We ran r2SCAN+rVV10 on a shorted capacitor of polar (Pca21) ZrO2 (001) between Ti-ended TiN(111) electrodes (8 cation planes thick, rock-salt TiN strained to fit the film, abrupt single-domain model, polarization counted from cubic fluorite, with 1/2 O added and 1/2 H added for each outermost cation at its top interface, polarized toward the top interface, planes counted from the interface that the polarization points away from) (remark: not checked against measurements) and found that its mean cation Bader charge in cation plane 1 is 2.22 e, its mean cation Bader charge in cation plane 2 is 2.67 e, its mean cation Bader charge in cation plane 3 is 2.68 e, its mean cation Bader charge in cation plane 4 is 2.68 e, its mean cation Bader charge in cation plane 5 is 2.68 e and its mean cation Bader charge in cation plane 6 is 2.68 e.